First-principles data

hydroxylated monoclinic HfO2(-111), with 2.3 terminal OH and 2.3 bridging OH per nm², surface Hf atom (bonded to 7 O; 1.8 Å below the adsorbate-free surface's top heavy atom) beside reacted HCOOH (split into CHO2 (on Hf) and H (on O)), coverage 0.76 per nm² by PBEsol ΔSCF on r2SCAN+rVV10 geometries (remark: its lab check passed, but had no case like this; its calibration, in a metal, may not carry over; other products may be lower; less sure for a transition metal in a compound) -> Hf 4f7/2 core-electron binding energy (CEBE) from the adsorbate-free substrate's vacuum level on a scale anchored to one measured line 21.15 eV